Calculated properties

- defect complex of an oxygen vacancy and an added fluorine atom near the a-SiO₂/a-InGaZnO₄ heterointerface (model 2), depth in a-InGaZnO₄ = 3.2 Å, relative to interface 1: r²SCAN (remark: one site in one model; shallow levels aren't counted; includes a wider rearrangement of the stack) stable charge across the gap of amorphous InGaZnO4 1 e
- amorphous InGaZnO4 of low density (4.75 g/cm³), Ga atom (bonded to 4 O; to 5 O without the defect; 2.58 Å from the defect) at interstitial H (charge +1; as a hydroxyl; nearest metals Ga at 2.3 Å, Ga at 2.6 Å, In at 2.7 Å, Ga at 2.9 Å and Ga at 3.1 Å): r²SCAN (remark: such values missed their lab check; a learned potential made the glass; includes a lasting rearrangement of the glass) quadrupole coupling C_Q of ⁷¹Ga -34.7 MHz, field-gradient asymmetry η 0.68
- Au on Ti's site in amorphous TiSi, mean over sites: PBEsol on r2SCAN geometries (remark: not checked against measurements; a learned potential made the glass; some hops differ from the host atom's; only 1 site gave a value; sites were chosen for an easy hop of the host's atom) binding energy to a neighbouring Ti vacancy (positive if they attract) 0.56 eV, activation energy of the vacancy hop relative to Ti's own (barrier difference less binding) -0.56 eV
- the reaction RuCl2(CO)3* + BH2* → RuCl(CO)3* + BH2Cl* on Ru(0001): harmonic transition-state theory on r2SCAN+rVV10//rev-vdW-DF2 (remark: the same calculation in rev-vdW-DF2 missed its lab check on barriers; only an estimate, as no saddle converged) log10 of the forward rate constant in s⁻¹ (200 °C, per site at unit coverages) 7.1, log10 of the forward rate constant in s⁻¹ (300 °C, per site at unit coverages) 8.0, log10 of the forward rate constant in s⁻¹ (400 °C, per site at unit coverages) 8.6, log10 of the backward rate constant in s⁻¹ (300 °C, per site at unit coverages) 5.3
- the reaction Ir(C2H4)2(acac)* → Ir(C2H4)(acac)* + C2H4* on Ir(111), acac: acetylacetonate: harmonic transition-state theory on r2SCAN+rVV10//rev-vdW-DF2 (remark: the same calculation in rev-vdW-DF2 missed its lab check on barriers; it probably has a faster way to split; DFT didn't follow the whole path) log10 of the forward rate constant in s⁻¹ (200 °C) 9.0, log10 of the forward rate constant in s⁻¹ (300 °C) 9.6, log10 of the forward rate constant in s⁻¹ (400 °C) 10.1, log10 of the backward rate constant in s⁻¹ (300 °C, per site at unit coverages) 1.1, log10 of the reaction probability per collision from the gas (300 °C) 0.0
- non-crystalline Hf₀.₅Zr₀.₅O₂ layer over a non-crystalline SiO₂ underlayer, Si atom (bonded to 4 O at 1.63 to 1.65 Å; 0.2 Å into the amorphous Hf0.5Zr0.5O2 from the interface) in a stack: HSE06 (remark: one small model of the interface) intrinsic-atomic-orbital (IAO) charge of Si (ground state) 1.75 e
- ZrHfO₄ (Pc), F_{O}-Si_{Hf} pair, ordered alloy, lowest-energy configuration for each charge state: r²SCAN (remark: not checked against measurements) lowest principal value of the elastic dipole (positive if it expands the crystal) (charge +1, Fermi level at the valence band top) -0.1 eV, middle principal value of the elastic dipole (positive if it expands the crystal) (charge +1, Fermi level at the valence band top) 8.9 eV, highest principal value of the elastic dipole (positive if it expands the crystal) (charge +1, Fermi level at the valence band top) 10.2 eV
- SbCl₅ as a crystalline solid, molecular crystal, space group C2221: r2SCAN-D4//rev-vdW-DF2 (remark: the same calculation in rev-vdW-DF2 missed its lab check on differences between like compounds) static sublimation energy (no vibrations) 54.9 kJ/mol, sublimation enthalpy at 298 K 50.0 kJ/mol, D4 dispersion part of the static sublimation energy 36.0 kJ/mol
- Ir_5 on Si(111) terminated with 1 ML CH₃, counted as one CH₃ per top Si atom, most stable structure located, not reacted with the substrate: rev-vdW-DF2 (remark: the same calculation in r2SCAN+rVV10 missed its lab check; may include a change of the surface itself; an atom lies within the surface; includes the cost of raising sunken adatoms to the surface; rests on an intact structure that is metastable against reacting with the surface) binding energy per atom against isolated adatoms (positive if bound) 0.29 eV, energy to detach one atom as an isolated adatom 1.03 eV
- a 3-atom Mn cluster on monolayer MoS2: r2SCAN+rVV10 (remark: this method missed its lab check; reactions weren't searched for, so a lower one may exist) energy of a form that breaks surface bonds, relative to the lowest intact form -2.33 eV
- the gas-phase dissociative electron attachment e⁻ + C4F10 → n-C3F7 + CF3⁻, parent molecule: decafluorobutane: r2SCAN-D4//ωB97X-D3(BJ) (remark: not checked against measurements) thermochemical threshold energy at 0 K 2.01 eV
- a free-standing (110) film of 5 cation layers cut from polar orthorhombic (Pmn21) HfO2, indexed on a 3.4 × 5.1 × 3.8 Å cell, at +3% biaxial strain, bare: r2SCAN+rVV10 (remark: not checked against measurements) surface energy (mean of both faces, relative to the equally strained crystal) 1.8 J/m2, energy relative to the bulk monoclinic (P21/c) phase without strain 719.1 meV per cation, energy of the equally strained crystal that it was cut from relative to the bulk monoclinic (P21/c) phase without strain 176.5 meV per cation, magnitude of the difference between its faces' vacuum levels 0.01 eV
- bare W(110), reaction Hf(OtBu)4 → Hf(OtBu)3* + OtBu* (Hf(OtBu)4 = tetrakis(tert-butoxo)hafnium) at a full inhibitor layer of butanal (bound by butanal → C4H7O* + ½ H2; 4.0 per nm²), 1.48 nm² cell: optB88-vdW//r2SCAN+rVV10 (remark: not checked against measurements; from a constrained structure, not a true saddle) transition-state energy (relative to the separated reactants) 4.35 eV, activation barrier (from the adsorbed state) 5.39 eV, shift of the transition-state energy by the inhibitor (inhibited less uninhibited surface, each at its best site) 6.77 eV
- amorphous phase of In-Ga-Zn-O with 3:2:1 cation stoichiometry, O atom (bonded to 2 In and 1 Ga; 2.00 Å from the defect) at interstitial H (charge +1; as a hydroxyl; nearest metals In at 2.6 Å, Ga at 2.6 Å, In at 2.8 Å, In at 3.1 Å and In at 3.1 Å): LAK on r2SCAN geometries (remark: such values missed their lab check; a learned potential made the glass; includes a lasting rearrangement of the glass) quadrupole coupling C_Q of ¹⁷O 4.38 MHz
- gas-phase DEA reaction CHF₂ + e⁻ → CF₂ + H⁻: B2GP-PLYP-D3(BJ)//ωB97X-D3(BJ) (remark: not checked against measurements) thermochemical threshold energy at 0 K 2.27 eV
- the aqueous cleavage of the Si-O bond of Si(CH3)2(CH2OC(O)(C(CH3)(=CH2)))-OCH3 by acid hydrolysis with H3O⁺, 3 further explicit waters, etchant at 1 mol/L, associative path: PBE0-D3(BJ)/SMD//B3LYP-D4 (remark: this method missed its lab check) Gibbs energy barrier at 25 °C (largest rise from the reactants or any minimum reached first) 60.7 kJ/mol, log10 of the Eyring rate per bond in s⁻¹ (25 °C, 1 mol/L of etchant) 2.2
- bare, unpassivated (10-10) GaN, surface Ga atom (bonded to 3 N, and to Cl of the adsorbate; 0.1 Å below the adsorbate-free surface's top heavy atom; one of 2 alike) beside the adsorbed product of the step MoO2Cl2 → MoO2Cl* + Cl*, 1.01 nm⁻² coverage: r2SCAN+rVV10 (remark: the product may have lower forms) shortest bond length Ga-N 1.83 Å, longest bond length Ga-N 1.97 Å, bond length Ga-Cl (to the adsorbate) 2.35 Å
- Al(Me-amd)(C₂H₅)₂/RhAl(110) (Al/Rh termination), Me-amd: N,N'-dimethylacetamidinate: RPBE//rev-vdW-DF2 (remark: the same calculation in rev-vdW-DF2 missed its lab check) adsorption energy (negative if bound) 0.41 eV, formation energy (against Al(s), CH4(g), NH3(g) and H2(g)) 7.97 eV
- dissociative electron attachment to gas-phase FeS producing Fe⁻ and S: CCSD(T)//ωB97X-D3(BJ) (remark: not checked against measurements) thermochemical threshold energy at 0 K 3.13 eV
- one added water molecule (whole or as two hydroxyls) in amorphous Ga-Zn oxide (Ga:Zn = 1:1), at a site beside a void where it rests at charge 0 as two hydroxyls, with O bonded to Zn at 2.10 Å, Zn at 2.16 Å, Ga at 2.16 Å, and O bonded to Ga at 1.88 Å, Zn at 2.17 Å, Zn at 2.44 Å, Fermi level at the conduction band minimum, against water vapour: HISS (remark: a learned potential made the glass; not checked against measurements, and a related check on crystals missed; without dispersion; one site in one model) formation energy (charge 0) -0.95 eV
- NH3 adsorbed on fluorinated MgO(111), with 13.1 bridging F per nm², adsorbed without dissociation, 1.09/nm²: RPBE-D3//r2SCAN+rVV10 (remark: not checked against measurements) adsorption energy (negative if bound) -0.12 eV
- outward hopping of atomic N at the Rh(111) facet, 3 N adatoms per cell (5.3 nm⁻²), the most weakly bound one resurfacing from its preferred site at most 2.15 Å deep to its preferred surface site while the rest remain adsorbed: RPBE on rescaled rev-vdW-DF2 geometries (remark: not checked against measurements) overall barrier (without zero-point energy) 0.50 eV
- SiFI2(ads) → SiI2(ads) + F(ads) on Si-terminated RhSi(011) (MnP type, axes b < a < c): optB88-vdW//rev-vdW-DF2 (remark: not checked against measurements) reaction energy (each species adsorbed separately) -0.49 eV
- pristine CoSi₂(111) terminated by a complete Si–Co–Si triple layer, F atom (bonded to C; one of 3 alike) of intact adsorbed CF3, 0.91 nm⁻² coverage: r2SCAN on r2SCAN+rVV10 geometries (remark: at best metastable, as a reacted form is lower) Bader charge of F (ground state) -0.68 e, Bader charge of F (with the core hole, counting its charge) 0.04 e, adsorbate's gain of Bader electrons with the core hole (which overstates the charge transfer) 0.32
- Al(CH₃)₂Cl···N₂H₄ precursor complex on the gas-phase protolysis pathway to Al(NH₂NH)(CH₃)₂ + HCl, S = 0: r2SCAN-D4//ωB97X-D3(BJ) (remark: not checked against measurements) enthalpy at 298 K relative to the separated reactants -125.6 kJ/mol
- gas-phase reaction Co(Me-amd)2 + H2O → Co(OH)(Me-amd) + HMe-amd, Me-amd: N,N'-dimethylacetamidinato: ωB97M-V//PBE0-D3(BJ) (remark: not checked against measurements; a ground state's spin is unsure) reaction enthalpy at 298 K 55.3 kJ/mol, Gibbs energy of reaction at 298 K and 1 bar 43 kJ/mol, Gibbs energy of reaction at 500 K and 1 bar 33 kJ/mol, Gibbs energy of reaction at 700 K and 1 bar 22 kJ/mol
- amorphous SiO₂ with 4.1×10¹⁴ OH/cm², reaction O-SiH2(NHtBu)* + H2O → O-SiH2(OH)* + tBuNH2 (co-reactant's ligand exchange; following O-H* + SiH2(NHtBu)2 → O-SiH2(NHtBu)* + tBuNH2; the grafted Si is bonded to one O of the surface), 1.45 nm² surface cell: transition-state theory on HSE06-D3(BJ)//r2SCAN+rVV10 (remark: r2SCAN+rVV10 missed its lab check on barriers; a higher saddle may lie on the way; one patch of a glass that a learned potential made) log10 of the rate constant of crossing the barrier in s⁻¹ (from the adsorbed state, 300 °C) 11.0, log10 of the rate constant of crossing the barrier in s⁻¹ (from the adsorbed state, 400 °C) 11.3
- amorphous Al₂O₃ with 7.2 OH per 100 Å² of surface, reaction O-H* + MoCp2H2 → O-MoH(C5H5)2* + H2 (MoCp2H2 = bis(cyclopentadienyl)dihydridomolybdenum), 1.11 nm² supercell: r2SCAN+rVV10 (remark: one patch of a glass that a learned potential made; the slab has a lower form) lower bound on the transition state's imaginary frequency 1057 cm-1
- β-Ga2O3 (C2/m), Mg on Ga's site next to a vacancy of O, charge -1, on the O site with 3 Ga at 1.84 to 1.94 Å and the Ga site with 6 O at 1.94 to 2.07 Å: r²SCAN (remark: such values missed their lab check) initial-state O 1s binding-energy shift from the perfect crystal (mean over 2 atoms 3.7 Å from the defect's centre) -0.51 eV, initial-state O 1s binding-energy shift from the perfect crystal (mean over 2 atoms 3.8 Å from the defect's centre) -0.51 eV
- one HF molecule on free-standing nanoporous graphene (one C6 ring removed, 6 edge atoms each passivated by one H), at the transition state for permeation: r2SCAN+rVV10 distance of its centre of mass from the sheet's mid-plane 0.35 Å, lateral distance of its centre of mass from the defect's centre 0.04 Å, acute angle between the line from the molecule's F to its H and the sheet's normal 49 degrees, Bader charge of the molecule -0.02 e, shortest distance from the molecule's F to the sheet's H 1.92 Å, shortest distance from the molecule's H to the sheet's H 1.75 Å
- SrCu2Sn2 (C2/m), r2SCAN structure, axes b < c < a: PBEsol + Boltzmann transport with a constant mean free path (remark: not checked against measurements) transverse orbital magnetoresistance Δρ/ρ (averaged over three axes, with field times mean free path at 100 T nm) 1.3 %, transverse orbital magnetoresistance Δρ/ρ (averaged over three axes, with field times mean free path at 1000 T nm) 36 %, longitudinal orbital magnetoresistance Δρ/ρ (averaged over three axes, with field times mean free path at 100 T nm) 0.56 %, longitudinal orbital magnetoresistance Δρ/ρ (averaged over three axes, with field times mean free path at 1000 T nm) 15 %
- the reaction SiBrCl2* → SiBrCl* + Cl* on Si-terminated Mo3Si(110): harmonic transition-state theory on rev-vdW-DF2 (remark: this method missed its lab check on barriers) log10 of the forward rate constant in s⁻¹ (200 °C) 9.5, log10 of the forward rate constant in s⁻¹ (300 °C) 10.1, log10 of the forward rate constant in s⁻¹ (400 °C) 10.5, log10 of the backward rate constant in s⁻¹ (300 °C, per site at unit coverages) 10.8